Task: estimate the transition-state theory on r2SCAN+rVV10 result for the reaction Hf-O + CH3OH → Hf-OCH3 + H-O of one molecule with one Hf-O bond in HfO2 in the amorphous state (single typical site: bond length 2.2 Å, Hf under attack with 8 O neighbors, departing O with 3 Hf neighbors and angles to the bond of 103° and 144°) (remark: not checked against measurements; a learned potential made the glass; other bonds change too; the search is unsure in glasses with a metal; includes the molecule's move from another atom, where it may react more easily; the attacked bond doesn't fully break; no tunnelling or back reaction).
Answer: log10 of the rate constant in s⁻¹ (once the molecule is beside the bond, 400 °C) -1.3 and log10 of the rate constant in s⁻¹ (once the molecule is beside the bond, 900 °C) 5.1